Simulation summary

Ni(100) [Fm3̄m] contact on CaO(100) [Fm3̄m] by r2SCAN+rVV10 with HSE06 band edges (remark: this method failed a lab check: a barrier's change between two metals on one substrate) → n-SBH 2.12 eV, p-SBH 3.19 eV
In(101) [I4/mmm] contact on B₆As(101̄1) [R3̄m] by r2SCAN+rVV10 with HSE06 band edges (remark: this method failed a lab check: a barrier's change between two metals on one substrate) → n-SBH 2.10 eV, p-SBH 1.29 eV
Fm-3m Pt(111) on Pn-3m SiC2N4(111) by r2SCAN+rVV10 with HSE06 band edges (remark: this method failed a lab check: a barrier's change between two metals on one substrate) → n-SBH 3.42 eV, p-SBH 2.14 eV
monolayer α-In2Se3 (tetrahedral In down) on Mo(111) by r2SCAN+rVV10 with HSE06 band edges (remark: the sheet didn't stay whole; this method failed a lab check: a barrier's change between two contacts, against spectra) → n-SBH 0.419 eV, p-SBH 1.12 eV
IrGe on a Si(111) substrate by r2SCAN with HSE06 band edges → n-SBH 0.690 eV, p-SBH 0.429 eV
Ti(101̄1) [P6₃/mmc] contact on ThOS(001) [P4/nmm] by r2SCAN+rVV10 with HSE06 band edges (remark: this method failed a lab check: a barrier's change between two metals on one substrate) → n-SBH -0.373 eV, p-SBH 2.22 eV
LuSi on a Si(100) substrate by r2SCAN with HSE06 band edges → n-SBH 0.263 eV, p-SBH 0.856 eV
ZrS(001) [P4/nmm] contact on ZnS(100) [F4̄3m] by r2SCAN+rVV10 with HSE06 band edges (remark: this method failed a lab check: a barrier's change between two metals on one substrate) → n-SBH 1.30 eV, p-SBH 2.10 eV
PdSi(111) [Pnma] contact on CaO(100) [Fm3̄m], fit 2 by r2SCAN+rVV10 with HSE06 band edges (remark: this method failed a lab check: a barrier's change between two metals on one substrate) → n-SBH 1.76 eV, p-SBH 3.55 eV
SiTe₂(101̄0) [P3̄m1] contact on GaP(111)B [F4̄3m] by r2SCAN+rVV10 with HSE06 band edges (remark: this method failed a lab check: a barrier's change between two metals on one substrate) → n-SBH 1.03 eV, p-SBH 1.18 eV
P42/mnm IrO2(100) on Pnma YScO3(001), fit 2 by r2SCAN+rVV10 with HSE06 band edges (remark: this method failed a lab check: a barrier's change between two metals on one substrate) → n-SBH 3.52 eV, p-SBH 2.79 eV
P-6m2 WN(10-10) on F-43m BeSe(110) by r2SCAN+rVV10 with HSE06 band edges (remark: this method failed a lab check: a barrier's change between two metals on one substrate) → n-SBH 2.01 eV, p-SBH 1.32 eV
Fm-3m Al(110) on R-3m NaHF2(01-12) by r2SCAN+rVV10 with HSE06 band edges (remark: this method failed a lab check: a barrier's change between two metals on one substrate) → n-SBH 2.15 eV, p-SBH 7.26 eV
Ca(111) [Fm3̄m] contact on AlN(101̄0) [P6₃mc] by r2SCAN+rVV10 with HSE06 band edges (remark: this method failed a lab check: a barrier's change between two metals on one substrate) → n-SBH 2.24 eV, p-SBH 3.41 eV
Ta₂Si(101) [I4/mcm] contact on CaO(100) [Fm3̄m] by r2SCAN+rVV10 with HSE06 band edges (remark: this method failed a lab check: a barrier's change between two metals on one substrate) → n-SBH 1.29 eV, p-SBH 4.03 eV
Ti₂Se(110) [Pnnm] contact on LiBr(110) [Fm3̄m] by r2SCAN+rVV10 with HSE06 band edges (remark: this method failed a lab check: a barrier's change between two metals on one substrate) → n-SBH 1.65 eV, p-SBH 4.48 eV
Re on In2AsP(110) by r2SCAN with HSE06 band edges (remark: this method failed a lab check: a barrier's change between two contacts on one III–V crystal; this method failed a lab check: a barrier's change between two nitrides or other such compounds on Si or Ge) → n-SBH -0.169 eV, p-SBH 0.920 eV
NbRu(101) [P4/mmm] contact on AlN(112̄0) [P6₃mc] by r2SCAN+rVV10 with HSE06 band edges (remark: this method failed a lab check: a barrier's change between two metals on one substrate) → n-SBH 2.81 eV, p-SBH 2.83 eV
PrPt₂(110) [Fd3̄m] contact on Li₃Sb(110) [Fm3̄m], fit 3 by r2SCAN+rVV10 with HSE06 band edges (remark: this method failed a lab check: a barrier's change between two metals on one substrate; 4f levels left out) → n-SBH 0.768 eV, p-SBH 0.260 eV
V₃Sn(110) [Pm3̄n] contact on BeS(110) [F4̄3m] by r2SCAN+rVV10 with HSE06 band edges (remark: this method failed a lab check: a barrier's change between two metals on one substrate) → n-SBH 1.13 eV, p-SBH 2.95 eV
Cu(110) [Fm3̄m] contact on AlSb(110) [F4̄3m] by r2SCAN+rVV10 with HSE06 band edges (remark: this method failed a lab check: a barrier's change between two metals on one substrate) → n-SBH 0.879 eV, p-SBH 0.675 eV; vs measured: Cu on AlSb: Schottky barrier for holes = 0.44 eV (p-type)
TaN(100) [Fm3̄m] contact on HfO₂(101) [P4₂/nmc], fit 2 by r2SCAN+rVV10 with HSE06 band edges (remark: this method failed a lab check: a barrier's change between two metals on one substrate) → n-SBH 1.36 eV, p-SBH 4.94 eV
Nb₅Si₃(100) [I4/mcm] contact on LiCl(100) [Fm3̄m] by r2SCAN+rVV10 with HSE06 band edges (remark: this method failed a lab check: a barrier's change between two metals on one substrate) → n-SBH 3.53 eV, p-SBH 4.36 eV
Pnnm CuSe2(010) on P42/mnm SnO2(101) by r2SCAN+rVV10 with HSE06 band edges (remark: this method failed a lab check: a barrier's change between two metals on one substrate) → n-SBH 0.0748 eV, p-SBH 2.78 eV
TiAl(110) [P4/mmm] contact on MgO(100) [Fm3̄m] by r2SCAN+rVV10 with HSE06 band edges (remark: this method failed a lab check: a barrier's change between two metals on one substrate) → n-SBH 2.79 eV, p-SBH 3.90 eV
I4/mmm NbPd3(001) on I41/amd TiO2(112) by r2SCAN+rVV10 with HSE06 band edges (remark: this method failed a lab check: a barrier's change between two metals on one substrate) → n-SBH 0.339 eV, p-SBH 3.25 eV
Pm-3m CoAl(100) on Fm-3m CaS(100) by r2SCAN+rVV10 with HSE06 band edges (remark: this method failed a lab check: a barrier's change between two metals on one substrate) → n-SBH 0.681 eV, p-SBH 2.71 eV
CuTe(001) [Pmmn] contact on AlN(101̄0) [P6₃mc] by r2SCAN+rVV10 with HSE06 band edges (remark: this method failed a lab check: a barrier's change between two metals on one substrate) → n-SBH 3.89 eV, p-SBH 1.75 eV
RuO₂(110) [P4₂/mnm] contact on GaSe(0001) [P6̄m2] by r2SCAN+rVV10 with HSE06 band edges (remark: this method failed a lab check: a barrier's change between two metals on one substrate) → n-SBH 1.76 eV, p-SBH 0.0195 eV
TbHg(100) [Pm3̄m] contact on CaS(100) [Fm3̄m] by r2SCAN+rVV10 with HSE06 band edges (remark: this method failed a lab check: a barrier's change between two metals on one substrate; 4f levels left out) → n-SBH 0.249 eV, p-SBH 3.15 eV
Ag(100) [Fm3̄m] contact on CuAlO₂(011̄2) [R3̄m] by r2SCAN+rVV10 with HSE06 band edges (remark: this method failed a lab check: a barrier's change between two metals on one substrate) → n-SBH 1.36 eV, p-SBH 2.14 eV
1L ZrSe₂ supported on Tl(101̄0) by r2SCAN+rVV10 with HSE06 band edges (remark: this method failed a lab check: a barrier's change between two contacts, against spectra) → n-SBH 0.208 eV, p-SBH 0.834 eV